Simulation summary

formula & space group & functional & remark & result \\
\hline
tetragonal Hg4S4TeZn & I-4m2, no. 119 & r2SCAN+rVV10 & - & elongation of the Wulff shape 1; flatness of the Wulff construction 1.35; percentage of total facet area from the dominant form in the equilibrium morphology 36 %; average surface energy γ_avg of the Wulff particle 0.33 J m-2; energy of formation for a particle 5 nanometres in size -0.235 eV per atom; sphericity of the equilibrium crystal shape 0.89 \\
hexagonal N3Sc4Zn & P63/mmc, no. 194 & r2SCAN meta-GGA & with most of the surface rearranged & elongation of the Wulff shape 1.18; flatness of the Wulff construction 1; percentage of total facet area from the dominant form in the equilibrium morphology 63 %; average surface energy γ_avg of the Wulff particle 1.40 J m-2; energy of formation for a particle 5 nanometres in size -1.508 eV per atom \\
trigonal LaO6RhTe & P-31c, no. 163 & r2SCAN meta-GGA & - & elongation of the Wulff shape 1; flatness of the Wulff construction 1.08; average surface energy γ_avg of the Wulff particle 1.23 J m-2; energy of formation for a particle 5 nanometres in size -1.777 eV per atom; sphericity of the equilibrium crystal shape 0.94 \\
hexagonal Hf3Sc & P63/mmc, no. 194 & r2SCAN meta-GGA & - & elongation of the Wulff shape 1.08; flatness of the Wulff construction 1; percentage of total facet area from the dominant form in the equilibrium morphology 41 %; average surface energy γ_avg of the Wulff particle 1.874 J m-2; energy of formation for a particle 5 nanometres in size 0.333 eV per atom; sphericity of the equilibrium crystal shape 0.97 \\
CdIn4Sb4S & R3m & r2SCAN+rVV10 & - & elongation of the Wulff shape 1.07; flatness of the Wulff construction 1; percentage of total facet area from the dominant form in the equilibrium morphology 51 %; average surface energy γ_avg of the Wulff particle 0.51 J m-2; energy of formation for a particle 5 nanometres in size -0.143 eV per atom; sphericity of the equilibrium crystal shape 0.911 \\
RuIr3O8 & Immm & r2SCAN meta-GGA & - & elongation of the Wulff shape 1.03; flatness of the Wulff construction 1.02; percentage of total facet area from the dominant form in the equilibrium morphology 49 %; average surface energy γ_avg of the Wulff particle 1.804 J m-2; energy of formation for a particle 5 nanometres in size -0.860 eV per atom; sphericity of the equilibrium crystal shape 0.91 \\
monoclinic GaNiSc & C2/m, no. 12 & r2SCAN meta-GGA & - & elongation of the Wulff shape 1.07; flatness of the Wulff construction 1.2; percentage of total facet area from the dominant form in the equilibrium morphology 26 %; average surface energy γ_avg of the Wulff particle 1.473 J m-2; energy of formation for a particle 5 nanometres in size -0.439 eV per atom; sphericity of the equilibrium crystal shape 0.93 \\
L21-AlNi2Ti & - & r2SCAN meta-GGA & - & elongation of the Wulff shape 1; flatness of the Wulff construction 1; average surface energy γ_avg of the Wulff particle 1.993 J m-2; energy of formation for a particle 5 nanometres in size -0.431 eV per atom; sphericity of the equilibrium crystal shape 0.91 \\
orthorhombic As3Sc5 & Pnma, no. 62 & r2SCAN+rVV10 & - & elongation of the Wulff shape 1.03; flatness of the Wulff construction 1.06; percentage of total facet area from the dominant form in the equilibrium morphology 24 %; average surface energy γ_avg of the Wulff particle 1.424 J m-2; energy of formation for a particle 5 nanometres in size -1.051 eV per atom; sphericity of the equilibrium crystal shape 0.96 \\
BaPt3Cu2 & P6/mmm & r2SCAN meta-GGA & - & elongation of the Wulff shape 1.1; flatness of the Wulff construction 1; percentage of total facet area from the dominant form in the equilibrium morphology 24 %; average surface energy γ_avg of the Wulff particle 1.45 J m-2; energy of formation for a particle 5 nanometres in size -0.364 eV per atom; sphericity of the equilibrium crystal shape 0.98 \\
Ni3O4 & Cmmm & r2SCAN meta-GGA & - & elongation of the Wulff shape 1.14; flatness of the Wulff construction 1.11; average surface energy γ_avg of the Wulff particle 1.317 J m-2; energy of formation for a particle 5 nanometres in size -1.006 eV per atom \\
CCdTi2 MAX phase & - & r2SCAN meta-GGA & - & elongation of the Wulff shape 1; flatness of the Wulff construction 1.08; percentage of total facet area from the dominant form in the equilibrium morphology 29.1 %; average surface energy γ_avg of the Wulff particle 1.84 J m-2; energy of formation for a particle 5 nanometres in size -0.406 eV per atom; sphericity of the equilibrium crystal shape 0.93 \\
orthorhombic PdPr5Sb2 & Pnma, no. 62 & r2SCAN+rVV10 & - & elongation of the Wulff shape 1.04; flatness of the Wulff construction 1.092; percentage of total facet area from the dominant form in the equilibrium morphology 17 %; average surface energy γ_avg of the Wulff particle 1.03 J m-2; energy of formation for a particle 5 nanometres in size -0.713 eV per atom; sphericity of the equilibrium crystal shape 0.96 \\
monoclinic GeLa2Pt & P21/m, no. 11 & r2SCAN+rVV10 & - & elongation of the Wulff shape 1; flatness of the Wulff construction 1.13; percentage of total facet area from the dominant form in the equilibrium morphology 27 %; average surface energy γ_avg of the Wulff particle 0.998 J m-2; energy of formation for a particle 5 nanometres in size -0.857 eV per atom; sphericity of the equilibrium crystal shape 0.90 \\
trigonal BaMgO2 & P3121, no. 152 & r2SCAN meta-GGA & - & elongation of the Wulff shape 1.002; flatness of the Wulff construction 1; percentage of total facet area from the dominant form in the equilibrium morphology 31 %; average surface energy γ_avg of the Wulff particle 1.07 J m-2; energy of formation for a particle 5 nanometres in size -2.671 eV per atom; sphericity of the equilibrium crystal shape 0.97 \\
tetragonal MgMoSc & P4/nmm, no. 129 & r2SCAN meta-GGA & - & elongation of the Wulff shape 1; flatness of the Wulff construction 1.79; percentage of total facet area from the dominant form in the equilibrium morphology 43 %; average surface energy γ_avg of the Wulff particle 1.19 J m-2; energy of formation for a particle 5 nanometres in size 0.179 eV per atom; sphericity of the equilibrium crystal shape 0.87 \\
hexagonal Ce2Co12Si7 & P-6, no. 174 & r2SCAN meta-GGA & - & elongation of the Wulff shape 1.05; flatness of the Wulff construction 1; percentage of total facet area from the dominant form in the equilibrium morphology 30 %; average surface energy γ_avg of the Wulff particle 1.97 J m-2; energy of formation for a particle 5 nanometres in size -0.250 eV per atom; sphericity of the equilibrium crystal shape 0.96 \\
cubic HfTaTc2 & Fm-3m, no. 225 & r2SCAN meta-GGA & - & elongation of the Wulff shape 1; flatness of the Wulff construction 1; percentage of total facet area from the dominant form in the equilibrium morphology 53 %; average surface energy γ_avg of the Wulff particle 2.961 J m-2; energy of formation for a particle 5 nanometres in size -0.179 eV per atom; sphericity of the equilibrium crystal shape 0.97 \\
Co3Ga2Ge & Cmmm & r2SCAN meta-GGA & - & elongation of the Wulff shape 1.04; flatness of the Wulff construction 1.01; average surface energy γ_avg of the Wulff particle 1.356 J m-2; energy of formation for a particle 5 nanometres in size 0.026 eV per atom; sphericity of the equilibrium crystal shape 0.91 \\
rhombohedral GeS3Y4 & R-3m, no. 166 & r2SCAN+rVV10 & - & elongation of the Wulff shape 1; flatness of the Wulff construction 1.02; percentage of total facet area from the dominant form in the equilibrium morphology 97 %; average surface energy γ_avg of the Wulff particle 0.88 J m-2; energy of formation for a particle 5 nanometres in size -1.832 eV per atom; sphericity of the equilibrium crystal shape 0.81 \\
tetragonal CaLa2O2 & I4/mmm, no. 139 & r2SCAN meta-GGA & - & elongation of the Wulff shape 1; flatness of the Wulff construction 1.27; average surface energy γ_avg of the Wulff particle 0.49 J m-2; energy of formation for a particle 5 nanometres in size -2.301 eV per atom; sphericity of the equilibrium crystal shape 0.88 \\
orthorhombic NbSiTi2 & Cmcm, no. 63 & r2SCAN meta-GGA & - & elongation of the Wulff shape 1.07; flatness of the Wulff construction 1.01; percentage of total facet area from the dominant form in the equilibrium morphology 19 %; average surface energy γ_avg of the Wulff particle 2.314 J m-2; energy of formation for a particle 5 nanometres in size -0.222 eV per atom; sphericity of the equilibrium crystal shape 0.97 \\
monoclinic Cu2Se3SnTeZn & Cm, no. 8 & r2SCAN+rVV10 & - & elongation of the Wulff shape 1.02; flatness of the Wulff construction 1.14; percentage of total facet area from the dominant form in the equilibrium morphology 18 %; average surface energy γ_avg of the Wulff particle 0.531 J m-2; energy of formation for a particle 5 nanometres in size -0.293 eV per atom; sphericity of the equilibrium crystal shape 0.95 \\
tetragonal AsCuHfSi & P4/nmm, no. 129 & r2SCAN meta-GGA & - & elongation of the Wulff shape 1; flatness of the Wulff construction 1.03; percentage of total facet area from the dominant form in the equilibrium morphology 46.5 %; average surface energy γ_avg of the Wulff particle 1.41 J m-2; energy of formation for a particle 5 nanometres in size -0.411 eV per atom; sphericity of the equilibrium crystal shape 0.94 \\
Zr2NiGa3 & Cm & r2SCAN meta-GGA & - & elongation of the Wulff shape 1.01; flatness of the Wulff construction 1.091; percentage of total facet area from the dominant form in the equilibrium morphology 25 %; average surface energy γ_avg of the Wulff particle 1.68 J m-2; energy of formation for a particle 5 nanometres in size -0.433 eV per atom; sphericity of the equilibrium crystal shape 0.95 \\
tetragonal SSeZn2 & P-4m2, no. 115 & r2SCAN+rVV10 & - & elongation of the Wulff shape 1; flatness of the Wulff construction 1.01; percentage of total facet area from the dominant form in the equilibrium morphology 67 %; average surface energy γ_avg of the Wulff particle 0.61 J m-2; energy of formation for a particle 5 nanometres in size -0.786 eV per atom; sphericity of the equilibrium crystal shape 0.91 \\
monoclinic NiSTl & P21/c, no. 14 & r2SCAN+rVV10 & - & elongation of the Wulff shape 1.1; flatness of the Wulff construction 1.95; percentage of total facet area from the dominant form in the equilibrium morphology 40 %; average surface energy γ_avg of the Wulff particle 0.488 J m-2; energy of formation for a particle 5 nanometres in size -0.261 eV per atom; sphericity of the equilibrium crystal shape 0.85 \\
cubic TiW7 & Im-3m, no. 229 & r2SCAN meta-GGA & - & elongation of the Wulff shape 1; flatness of the Wulff construction 1; percentage of total facet area from the dominant form in the equilibrium morphology 59 %; average surface energy γ_avg of the Wulff particle 3.51 J m-2; energy of formation for a particle 5 nanometres in size 0.374 eV per atom; sphericity of the equilibrium crystal shape 0.96 \\
RbCuF4 & I4/mcm & r2SCAN+U & - & elongation of the Wulff shape 1.222; flatness of the Wulff construction 1; percentage of total facet area from the dominant form in the equilibrium morphology 38 %; average surface energy γ_avg of the Wulff particle 0.20 J m-2; energy of formation for a particle 5 nanometres in size -2.061 eV per atom; sphericity of the equilibrium crystal shape 0.93 \\
Ti2InN & P63/mmc & r2SCAN meta-GGA & - & elongation of the Wulff shape 1.26; flatness of the Wulff construction 1; percentage of total facet area from the dominant form in the equilibrium morphology 43 %; average surface energy γ_avg of the Wulff particle 1.641 J m-2; energy of formation for a particle 5 nanometres in size -1.020 eV per atom; sphericity of the equilibrium crystal shape 0.92 \\
hexagonal Al3Hf4 & P6/mmm, no. 191 & r2SCAN+rVV10 & - & elongation of the Wulff shape 1; flatness of the Wulff construction 1.036; percentage of total facet area from the dominant form in the equilibrium morphology 25 %; average surface energy γ_avg of the Wulff particle 2.29 J m-2; energy of formation for a particle 5 nanometres in size -0.115 eV per atom; sphericity of the equilibrium crystal shape 0.98 \\
tetragonal BaO6Ta4 & P4/mmm, no. 123 & r2SCAN meta-GGA & - & elongation of the Wulff shape 1; flatness of the Wulff construction 1.26; percentage of total facet area from the dominant form in the equilibrium morphology 37 %; average surface energy γ_avg of the Wulff particle 1.501 J m-2; energy of formation for a particle 5 nanometres in size -2.502 eV per atom \\